| Formula | Symmetry | Functional | GH [GPa] | E_VRH [GPa] |
|---|---|---|---|---|
| Ag2CuSn | Pm | PET-MAD-S 1.6 (machine-learned potential) | 23.67 | 65.29 |